L10 FePt (101), sites: 1 by RPA, on RPBE's structures → RPA adsorption energy of F -0.37 eV